Task: estimate the r2SCAN meta-GGA result for La3Zn3Al2 (Cmcm).
Answer: nearest neighbours (Zn–Al) 2.61 Å and nearest neighbours (La–Zn) 3.16 Å

Task: estimate the r2SCAN meta-GGA result for Ca2GaSi2 (C2/m).
Answer: permittivity at 633 nm (ε1) 8.7 and permittivity at 633 nm (ε2) 10

Task: estimate the r2SCAN+rVV10 result for HgInSBr (P3m1).
Answer: electron mass (in the ab plane) 0.22 m_e and electron mass (along c) 0.19 m_e

Q: What does r2SCAN+rVV10 give for C13H9ClN2O2S (P-1)?
A: The electron density of states mass is 8.0 m_e, the effective density of conduction states at 300 K is 5.7e+20 per cm³, the distance to the next conduction band is 0.22 eV, the hole mass is 4.3 m_e, the hole density of states mass is 5.4 m_e and the effective density of valence states at 300 K is 3.2e+20 per cm³.

Q: What does r2SCAN+U shifted to the HSE06 gap give for Ca3Ti2Si3O12 (Ia-3d)?
A: The refractive index at long wavelengths is 1.81, the electronic permittivity is 3.27, the refractive index at 589 nm is 1.83, the Abbe number is 44, the onset of direct absorption at 1 per μm is 3.86 eV and the calculated onset above band gap is 0.73 eV.

Task: estimate the r2SCAN meta-GGA result for Sr2Pt4GeAs3 (P-4m2).
Answer: electrons per atom (filled shells, Pt 5d) 9.0, band centre from the Fermi level (filled shells, Pt 5d) -3.67 eV, electrons per atom (filled shells, Ge 4s) 1.6, band centre from the Fermi level (filled shells, Ge 4s) -8.79 eV, electrons per atom (filled shells, Ge 4p) 2.9 and band centre from the Fermi level (filled shells, Ge 4p) -3.62 eV

Q: What does r2SCAN+rVV10 give for Ag3Bi3TiSe8 (R-3m)?
A: The gap slope with pressure is -50.8 meV/GPa, the calculated gap slope with log volume is 2.89 eV, the calculated least direct gap slope with log volume is 2.91 eV and the hydrostatic bulk modulus is 56.9 GPa.

Task: estimate the r2SCAN meta-GGA result for Nb5AlAs2 (I4/mcm).
Answer: mean Bader basin volume (Nb) 16.0 Å³, mean Bader basin volume (Al) 13.7 Å³ and mean Bader basin volume (As) 19.7 Å³

Q: What does r2SCAN meta-GGA give for CuSc5S4 (C2/m)?
A: The interband ε2 (0.5 eV) is 58, the interband ε2 (0.75 eV) is 41, the interband ε2 (1 eV) is 33, the interband ε2 (1.25 eV) is 24, the interband ε2 (1.5 eV) is 18 and the interband ε2 (2 eV) is 9.2.

Q: What does r2SCAN meta-GGA give for YMgZr2Ir4 (R-3m)?
A: The resistivity times mean free path along worst axis is 15.8 ×10⁻¹⁶ Ω m² and the spin polarisation of current is 77 %.

Q: What does r2SCAN meta-GGA give for V14WCr (Cmmm)?
A: The sizes of spin moments (with spin-orbit coupling, Cr) is 0.56 μB.

Task: estimate the r2SCAN meta-GGA result for Mg2RhAl6 (P-3m1).
Answer: nearest neighbours (Rh–Al) 2.56 Å and nearest neighbours (Mg–Al) 2.98 Å

Task: estimate the r2SCAN meta-GGA result for BaPdPtIn5 (Imm2).
Answer: nearest neighbours (Pd–In) 2.59 Å, nearest neighbours (Pt–In) 2.62 Å and nearest neighbours (Ba–Pt) 3.63 Å

Q: What does r2SCAN meta-GGA give for Y5Sc2 (C2/c)?
A: The resistivity times mean free path along worst axis is 31.4 ×10⁻¹⁶ Ω m² and the spin polarisation of current is 19 %.

Task: estimate the r2SCAN+U result for ZnCoIrO6 (P-31c).
Answer: energy of formation -0.98 eV per atom

Task: estimate the r2SCAN meta-GGA result for Ta3FeN (Cmcm).
Answer: nearest neighbours (Ta–N) 2.16 Å and nearest neighbours (Ta–Fe) 2.53 Å